formula	case	functional	distance from the Li atom to its nearest neighbour, C (charge +1) [Å]	displacement of the Li atom from the lattice site (charge +1) [Å]	distance from the Li atom to its nearest neighbour, C (charge 0) [Å]	displacement of the Li atom from the lattice site (charge 0) [Å]	distance from the Li atom to its nearest neighbour, C (charge -1) [Å]	displacement of the Li atom from the lattice site (charge -1) [Å]
4H-silicon carbide	point defect Li_Si, substitutional site 2a, coordination number 4 with C ligands, mean bond length at the site 1.88 Å	DD-RSH-CAM	2.09	0.07	2.07	0.06	1.95	0.12